Simulation summary

Q: What does GGA-PBE give for the (11-20) surface of trigonal Co2CuTa in No. 156 (5.3 Å film) (remark: doubtful: it includes the strain energy of another functional's geometry)?
A: The γ_surf is 1.90 J m-2.

Q: What does GGA-PBE give for the (11-20) surface of trigonal AlInN3Y in No. 156 (6.5 Å film) (remark: doubtful: it includes the strain energy of another functional's geometry)?
A: The γ_surf is 1.56 J m-2.

Q: What does GGA-PBEsol give for the (11-20) surface of rhombohedral K4P2Zn in No. 166 (13.9 Å film)?
A: The γ_surf is 0.33 J m-2.

Q: What does GGA-PBEsol give for the (11-20) surface of trigonal ordered AlP0.5As0.5 in No. 156 (6.0 Å film) (remark: doubtful: it includes the strain energy of another functional's geometry)?
A: The γ_surf is 0.86 J m-2.

Task: estimate the PET-MAD-S 1.6 (machine-learned potential) result for the (100) surface of monoclinic CuPt in No. 12 (6.6 Å film).
Answer: γ_surf 1.99 J m-2

Q: What does WC give for the (0001) surface of hexagonal trititanium aluminide in No. 194 (6.9 Å film) (remark: doubtful: it includes the strain energy of another functional's geometry)?
A: The γ_surf is 2.21 J m-2.

Q: What does PET-OMat-S (machine-learned potential) give for the (010) surface of orthorhombic GeSiZr in No. 43 (9.1 Å film)?
A: The γ_surf is 1.41 J m-2.

Q: What does GGA-PBE give for the (100) surface of epsilon-Au3In (9.4 Å film) (remark: doubtful: it includes the strain energy of another functional's geometry)?
A: The γ_surf is 0.53 J m-2.

As measured, Cu (Fm-3m) has a mean surface energy of 1.65 J/m².
Task: estimate the PET-OMAD-S (machine-learned potential) result for the (110) surface of copper (18.9 Å film).
Answer: γ_surf 1.96 J m-2

Task: estimate the GGA-PBE result for the (11-20) surface of rhombohedral ordered In0.4Ga0.6As in No. 160 (8.2 Å film) (remark: doubtful: it includes the strain energy of another functional's geometry).
Answer: γ_surf 0.44 J m-2

Task: estimate the PET-OMat-S (machine-learned potential) result for the (10-10) surface of trigonal NbW2 in No. 164 (3.9 Å film).
Answer: γ_surf 3.16 J m-2

Experimentally, the (110) surface of GaP (F-43m) has a surface energy of 1.9 J/m² (zinc-blende, (110) face).
Task: estimate the r²SCAN result for the (110) surface of zinc-blende GaP in F-43m (11.7 Å film) (remark: doubtful: it includes the strain energy of another functional's geometry).
Answer: γ_surf 0.91 J m-2

Task: estimate the GGA-PBEsol result for the (110) surface of zinc-blende cadmium sulfide (12.4 Å film).
Answer: γ_surf 0.43 J m-2

Q: What does GGA-PBEsol give for the (110) surface of tetragonal ordered Mg0.5Cd0.5Se in No. 122 (10.6 Å film)?
A: The γ_surf is 0.42 J m-2.

Q: What does r²SCAN give for the (100) surface of orthorhombic Al3Hf2 in No. 43 (4.7 Å film)?
A: The γ_surf is 1.89 J m-2.

Q: What does PET-OMat-S (machine-learned potential) give for the (100) surface of tetragonal LaMnRuSi2 in No. 119 (8.1 Å film)?
A: The γ_surf is 1.70 J m-2.

Task: estimate the GGA-PBE result for the (0001) surface of hexagonal tungsten disilicide in No. 181 (4.4 Å film).
Answer: γ_surf 2.07 J m-2

Q: What does PET-OMat-S (machine-learned potential) give for the (101) surface of LaCo2As2 in I4/mmm (11.4 Å film)?
A: The γ_surf is 0.92 J m-2.

Task: estimate the MACE-MPA-0 (machine-learned potential) result for the (11-20) surface of rhombohedral AgAlAu in No. 160 (4.4 Å film).
Answer: γ_surf 0.85 J m-2

Q: What does GGA-PBEsol give for the (100) surface of Ba3Al2Si2 in Immm (10.6 Å film)?
A: The γ_surf is 0.88 J m-2.

Task: estimate the rev-vdW-DF2 result for the (10-10) surface of hexagonal N6NbTa5 in No. 189 (13.5 Å film) (remark: doubtful: it includes the strain energy of another functional's geometry).
Answer: γ_surf 3.57 J m-2

Task: estimate the ADP (force field) result for the (11-20) surface of rhombohedral CuTa in No. 166 (8.3 Å film).
Answer: γ_surf 2.21 J m-2

As measured, Fe (Im-3m) has a mean surface energy of 1.95 J/m².
Task: estimate the WC result for the (001) surface of bcc Fe in Im-3m (5.6 Å film) (remark: doubtful: it includes the strain energy of another functional's geometry).
Answer: γ_surf 3.05 J m-2

Q: What does r²SCAN give for the (100) surface of TaNbP2 in Imm2 (8.3 Å film) (remark: doubtful: it includes the strain energy of another functional's geometry)?
A: The γ_surf is 2.89 J m-2.